Simulation summary

[r²SCAN] HfRhCuSi2 [I-4m2]: product of resistivity and electron mean free path along the c direction = 14.20 10⁻¹⁶ Ω m²
[r²SCAN] AgSnZr2 [I4/mmm, tetragonal] (remark: doubtful): product of resistivity and electron mean free path along the c direction = 28.71 10⁻¹⁶ Ω m²
[r²SCAN+rVV10] CaNbB4 [P6/mmm]: product of resistivity and electron mean free path along the c direction = 19.13 10⁻¹⁶ Ω m²
[r²SCAN] Ag2LaSn2 [I4/mmm, tetragonal]: product of resistivity and electron mean free path along the c direction = 27.70 10⁻¹⁶ Ω m²